Calculated properties

With mBEEF, we obtain for InCoS2 (R-3m) a mean atomic volume of 19 Å3/atom.
Calculations on C6H9GaF3NO (P21/c) with r2SCAN+D3(BJ) yield a mean atomic volume of 10 Å3/atom.